Compound & Symmetry & System & Functional & Remark & Result \\
\hline
PtAcI & - & neutral vacancy on the Pt sublattice (VPt) in a sheet, 24-atom cell & r²SCAN+rVV10 & - & electron affinity 4.26 eV \\
Ge2N2O & Cm & Ta substituting for Ge, 1 in 12 & PET-OMat-S (machine-learned potential) & - & ΔE$_{sub}$ -1.44 eV \\
ZnZr$_2$HfO & Cmc2$_1$, no. 36 & - & DFT (PBEsol) & - & volume per atom 16.3 Å³ per atom \\
TaW2Mo & Imm2 & (010) surface, 11.2 Å film & DFT (PBEsol) & - & workfunction 4.79 eV \\
Sn$_2$CaS$_5$ & Pmmn, no. 59 & - & evGW0@r²SCAN & - & computed lowest direct band-gap energy E$_{dir}$ 2.843 eV \\
ZrHfSe$_2$Te$_2$ & Cm, no. 8 & - & r²SCAN+D3(BJ) & - & volume per atom 28.1 Å³ per atom \\
FeScGe & P4/nmm, no. 129 & neutral antisite Sc on the Ge sublattice (ScGe), 24-atom cell & HSE12s & - & density of electronic states g(E) within roughly 0.4 eV on either side of the Fermi level 0.445 states/eV per atom; DOS spin polarization near E$_F$ -17.73 %; net magnetic moment of the simulation cell (spin only) 21.27 μ_B; largest on-site spin moment 3.305 μ_B \\
CrMo$_2$WC$_4$ & Imm2, no. 44 & - & DFT (r2SCAN) & - & volume per atom 9.9 Å³ per atom \\
Al$_4$RhRu$_3$ & I4/mmm, no. 139 & (1 0 0) surface, 8.4 Å film & DFT (r2SCAN) & - & surface formation energy 2.45 J m⁻² \\
SrLi$_2$PH & Cmcm, no. 63 & - & WC & - & bulk modulus B$_0$ 43 GPa \\
PtHfS$_4$ & C2/m, no. 12 & - & r²SCAN+D3(BJ) & - & cell length a 13.19 angstrom; unit-cell edge length b 3.576 angstrom; unit cell dimension c 12.03 angstrom; crystal density 6.625 g cm⁻³; average nearest-neighbor distance ⟨d$_{NN}$⟩ 2.439 angstrom; conventional unit-cell parameter β 117.6 ° \\
In$_6$Au$_7$Sb$_2$ & P$\bar{3}$m1, no. 164 & - & BEEF-vdW & - & density of electronic states g(E) within roughly 0.4 eV on either side of the Fermi level 0.385 states/eV per atom \\
Zr$_2$Si & I4/mcm, no. 140 & Sb replacing Si (SbSi), 1 in 8 & r²SCAN+SOC & - & ΔE$_{sub}$ 0.50 eV \\
GaMg$_6$O$_8$ & Fm$\bar{3}$m, no. 225 & - & hybrid DFT (HSE06) & - & density of electronic states g(E) within roughly 0.4 eV on either side of the Fermi level 0.359 states/eV per atom \\
ReSeTe & - & Sb replacing Se (SbSe) (site 1 of 2) in a sheet, 1 in 12 & SCAN+rVV10 & doubtful: it includes the strain energy of another functional's geometry & ΔE$_{sub}$ 1.44 eV \\
1T-VS2 & P-3m1 & Fe substituting for V, 25% Fe & r²SCAN+D3(BJ) & doubtful & cell length a 3.216 angstrom; unit cell dimension c 5.715 angstrom; ⟨d$_{NN}$⟩ (dopant site, 6-fold coordination) 2.284 angstrom; atomic volume change ΔΩ/Ω$_0$ -1.973 % \\
CSi$_7$ & C2/m, no. 12 & - & HSEsol & - & density of electronic states g(E) within roughly 0.4 eV on either side of the Fermi level 0.319 states/eV per atom \\
Ga2Al4P5As & Cm & Sn substituting for Al (site 3 of 4), 1 in 12 & DFT (PBEsol) & doubtful & ΔE$_{sub}$ 1.85 eV \\
NbTaC & Pmc2$_1$, no. 26 & - & PET-OMat-S (machine-learned potential) & - & formation energy from the elements -0.56 eV/atom \\
Ni$_2$IrSb$_6$ & P$\bar{3}$1m, no. 162 & - & PBEsol+DMFT & - & maximum PM-phase persistent d-shell moment 0.027 μ_B; max. d-shell μ$_{inst}$ 0.970 μ_B; quasiparticle mass renormalization 1.039 \\
V$_8$TiHfSi$_6$ & C2, no. 5 & neutral vacancy on the vanadium sublattice ($\mathrm{v_{V}}$), 32-atom cell & r²SCAN+D3(BJ)-ATM & - & density of electronic states g(E) within roughly 0.4 eV on either side of the Fermi level 0.731 states/eV per atom \\
Ni$_2$TaP$_2$ & P$\bar{3}$m1, no. 164 & (10$\bar{1}$1) surface, 13.8 Å film & hybrid DFT (HSE06) & - & density of electronic states g(E) within roughly 0.2 eV on either side of the Fermi level 0.408 states/eV per atom \\
KCuO & I4/mmm & - & hybrid DFT (HSE06) & - & computed widest gap in the density of states around E$_F$ 2.934 eV; computed HOMO-LUMO energy gap ΔE$_{HL}$ 2.934 eV \\
Cd$_2$SSe & I$\bar{4}$2d, no. 122 & - & DFT-LDA & - & formation energy from the elements -0.61 eV/atom \\